DFT results

At the SevenNet-0 (machine-learned potential) level, a neutral Zr vacancy (site 1 of 3) in Zr5CN4 [R-3m, rhombohedral] (30-atom cell, chemical potentials of the pure elements) shows a ΔEf of 3.27 eV.
At the PET-OMat-S (machine-learned potential) level, a Cu substitutional on Zr in ordered Hf0.5Zr0.5O2 [P-4m2, tetragonal] (substituted fraction x = 1/4) shows a ΔE_sub of 11.31 eV.
According to PBE+D3, the (110) surface plane of antifluorite Rb2Se (t_film = 5.7 Å) has a VBM depth below vacuum of 3.15 eV.
According to DFT-PBEsol, the (100) surface plane of ReCoB [Pnma, orthorhombic] (t_film = 11.1 Å) has a N(E) within ~0.2 eV of EF of 0.781 states/eV per atom.
At the HSE06@PBE level, the (11-20) surface plane of Al2BAs3 [P3m1, trigonal] (t_film = 3.8 Å) shows a theoretical Eg (direct) of 2.272 eV.
At the DFT-PBEsol level, the (110) surface plane of body-centered tetragonal ZnO (t_film = 9.8 Å) shows a VBM depth below vacuum of 5.92 eV. Measurements on ZnO (P63mc) find an ionisation energy of 7.82 eV (photothreshold).
At the DFT-r2SCAN level, the (010) surface plane of HfSiO4 [Cmmm, orthorhombic] (t_film = 13.0 Å) shows a surface formation energy of 1.38 J m-2.
At the DFT-PBE level, In3AlGaN2Sb3 [Cm, monoclinic] shows a cell length a of 21.19 Å, a lattice parameter b of 4.003 Å, a lattice parameter c of 5.854 Å, a mass per unit volume of 5.802 g/cc, an average nearest-neighbour interatomic distance of 2.282 Å and a lattice parameter β (conventional cell) of 105.8 deg.